Computed values

With DFT (r2SCAN), we obtain for NaLiGaGe (P-3m1, #164) a net spin moment of 0.0 μB per atom.